zb-AlN:La with La on 8.33% of cation sites, zero external stress, random alloy modelled by one Al$_{44}$La$_{4}$N$_{48}$ SQS / HSE06 on r2SCAN+rVV10 geometries (remark: not checked against measurements) / highest filled level relative to the wurtzite phase's (aligned at the anions): -0.18 eV / lowest empty level relative to the wurtzite phase's (aligned at the anions): -0.38 eV
ZnO with 25% cation-site Cd doping in the layered-hexagonal (h-BN-type) phase, layers held planar, zero external stress, random alloy modelled by one Zn$_{36}$Cd$_{12}$O$_{48}$ SQS / HSE06 on r2SCAN+rVV10 geometries (remark: not checked against measurements) / highest filled level relative to the wurtzite phase's (aligned at the anions): -0.06 eV / lowest empty level relative to the wurtzite phase's (aligned at the anions): 0.03 eV
zinc blende Al0.75Sc0.25N with Zn on 4.17% of the cation sites and O on 4.17% of the anion sites, stress-free, one quasi-random Al34Sc12Zn2N46O2 cell / HSE06 on r2SCAN+rVV10 geometries (remark: not checked against measurements) / highest filled level relative to the wurtzite phase's (aligned at the anions): -0.23 eV / lowest empty level relative to the wurtzite phase's (aligned at the anions): -0.81 eV
rock salt-type GaN:Zn,Zr (12.5% Zn, 12.5% Zr, relative to all cations), zero external stress, random alloy modelled by one Ga$_{36}$Zn$_{6}$Zr$_{6}$N$_{48}$ SQS / HSE06 on r2SCAN+rVV10 geometries (remark: not checked against measurements) / highest filled level relative to the wurtzite phase's (aligned at the anions): 0.02 eV / lowest empty level relative to the wurtzite phase's (aligned at the anions): -0.22 eV
zb-Al$_{0.67}$Sc$_{0.33}$N:Gd with Gd on 8.33% of cation sites, zero external stress, random alloy modelled by one Al$_{28}$Sc$_{16}$Gd$_{4}$N$_{48}$ SQS / HSE06 on r2SCAN+rVV10 geometries (remark: not checked against measurements; 4f levels left out) / highest filled level relative to the wurtzite phase's (aligned at the anions): -0.01 eV / lowest empty level relative to the wurtzite phase's (aligned at the anions): -0.61 eV
rock salt-type Al$_{0.75}$Sc$_{0.25}$N:Zn,Si (8.33% Zn, 8.33% Si, relative to all cations), zero external stress, random alloy modelled by one Al$_{28}$Sc$_{12}$Si$_{4}$Zn$_{4}$N$_{48}$ SQS / HSE06 on r2SCAN+rVV10 geometries (remark: not checked against measurements) / highest filled level relative to the wurtzite phase's (aligned at the anions): 1.22 eV / lowest empty level relative to the wurtzite phase's (aligned at the anions): -0.30 eV
layered hexagonal GaN with Si donors on 18.8% of the cation sublattice and compensating metal-site vacancies on 6.25% of it, flat layers imposed, zero external stress, random alloy modelled by one Ga$_{36}$Si$_{9}$N$_{48}$ SQS / HSE06 on r2SCAN+rVV10 geometries (remark: not checked against measurements) / highest filled level relative to the wurtzite phase's (aligned at the anions): 0.10 eV / lowest empty level relative to the wurtzite phase's (aligned at the anions): -0.06 eV
halite-type ZnO with magnesium replacing 58.3% of the host cations, zero external stress, random alloy modelled by one Mg$_{28}$Zn$_{20}$O$_{48}$ SQS / HSE06 on r2SCAN+rVV10 geometries (remark: not checked against measurements) / highest filled level relative to the wurtzite phase's (aligned at the anions): 0.51 eV / lowest empty level relative to the wurtzite phase's (aligned at the anions): 0.93 eV
zb-GaN:Nd with Nd on 33.3% of cation sites, zero external stress, random alloy modelled by one Ga$_{32}$Nd$_{16}$N$_{48}$ SQS / HSE06 on r2SCAN+rVV10 geometries (remark: not checked against measurements; 4f levels left out) / highest filled level relative to the wurtzite phase's (aligned at the anions): -0.07 eV / lowest empty level relative to the wurtzite phase's (aligned at the anions): 0.06 eV
Al$_{0.75}$Sc$_{0.25}$N:O in the held-flat layered hexagonal structure, O on 12.5% of anion sites, compensating cation vacancies on 4.17% of cation sites, zero external stress, random alloy modelled by one Al$_{34}$Sc$_{12}$N$_{42}$O$_{6}$ SQS / HSE06 on r2SCAN+rVV10 geometries (remark: not checked against measurements) / highest filled level relative to the wurtzite phase's (aligned at the anions): 0.44 eV / lowest empty level relative to the wurtzite phase's (aligned at the anions): -0.29 eV
zb-AlN:Cr with Cr on 50% of cation sites, zero external stress, random alloy modelled by one Al$_{24}$Cr$_{24}$N$_{48}$ SQS / HSE06 on r2SCAN+rVV10 geometries (remark: not checked against measurements; an electronic state is unsure) / highest filled level relative to the wurtzite phase's (aligned at the anions): 0.31 eV / lowest empty level relative to the wurtzite phase's (aligned at the anions): 0.05 eV
rock salt-type GaN:Mg,Nb (4.17% Mg, 2.08% Nb, relative to all cations), zero external stress, random alloy modelled by one Ga$_{45}$Mg$_{2}$NbN$_{48}$ SQS / HSE06 on r2SCAN+rVV10 geometries (remark: not checked against measurements) / highest filled level relative to the wurtzite phase's (aligned at the anions): 0.12 eV / lowest empty level relative to the wurtzite phase's (aligned at the anions): -1.16 eV
sphalerite-type AlN with Mg and Ti occupying 4.17% and 4.17% of the cation sublattice, respectively, zero external stress, random alloy modelled by one Al$_{44}$Mg$_{2}$Ti$_{2}$N$_{48}$ SQS / HSE06 on r2SCAN+rVV10 geometries (remark: not checked against measurements) / highest filled level relative to the wurtzite phase's (aligned at the anions): 0.54 eV / lowest empty level relative to the wurtzite phase's (aligned at the anions): -0.49 eV
layered hexagonal (held flat) GaN with Ca on 12.5% of the cation sites and Zr on 12.5% of the cation sites, stress-free, one quasi-random Ga36Ca6Zr6N48 cell / HSE06 on r2SCAN+rVV10 geometries (remark: not checked against measurements) / highest filled level relative to the wurtzite phase's (aligned at the anions): 0.10 eV / lowest empty level relative to the wurtzite phase's (aligned at the anions): 0.01 eV
halite-type AlN with indium replacing 4.17% of the host cations, zero external stress, random alloy modelled by one Al$_{46}$In$_{2}$N$_{48}$ SQS / HSE06 on r2SCAN+rVV10 geometries (remark: not checked against measurements) / highest filled level relative to the wurtzite phase's (aligned at the anions): 0.81 eV / lowest empty level relative to the wurtzite phase's (aligned at the anions): 1.41 eV
GaN in the flat-layer P6_3/mmc-type hexagonal structure (planarity imposed), with Zn on 25% and Nb on 12.5% of cation sites, zero external stress, random alloy modelled by one Ga$_{30}$Zn$_{12}$Nb$_{6}$N$_{48}$ SQS / HSE06 on r2SCAN+rVV10 geometries (remark: not checked against measurements) / highest filled level relative to the wurtzite phase's (aligned at the anions): -0.44 eV / lowest empty level relative to the wurtzite phase's (aligned at the anions): -0.30 eV